First-principles data

Rh5Co [P4/mmm], at 6 GPa; PBEsol; DOS near EF (about ±0.4 eV) 1.341 states/eV per atom; ω_max(Γ) of the simulation cell 269.4 cm-1; largest on-site spin moment 1.476 Bohr magnetons
In₄GeSb₂S [I4̄2m]; BLYP (remark: doubtful: it includes the strain energy of another functional's geometry); heat of formation -0.21 eV atom⁻¹
Sn₃Pt₄Ti₄Si [P4̄3m]; r²SCAN; polycrystalline longitudinal sound velocity 4.996 km s⁻¹; S-wave velocity of the polycrystalline material 2.594 km s⁻¹; ΘD (elastic) 323.7 K
GaBNP [P3m1]; TASK; calculated VBM–CBM gap 1.00 eV
AlAuS₂ [R3̄m]; MACE-MPA-0 (machine-learned potential); lowest ω_opt(Γ) (< 0 if imaginary) 85.61 cm-1
SnPb₂SSe₂ [P3̄m1]; PBEsol; elastic modulus C44 50.36 GPa; Poisson's ratio from the Hill-averaged bulk and shear moduli 0.263; polycrystalline longitudinal sound velocity 3.639 km s⁻¹; S-wave velocity of the polycrystalline material 2.063 km s⁻¹; ΘD (elastic) 228.4 K
Al₂CuRh₃ [P4/mmm]; rev-vdW-DF2; DOS near EF (about ±0.4 eV) 0.606 states/eV per atom
Cu₆AgGe [P6̄m2]; PBEsol; elastic modulus C33 245.6 GPa; elastic modulus C44 38.55 GPa; Poisson's ratio from the Hill-averaged bulk and shear moduli 0.360; polycrystalline longitudinal sound velocity 4.766 km s⁻¹; S-wave velocity of the polycrystalline material 2.228 km s⁻¹; ΘD (elastic) 322.2 K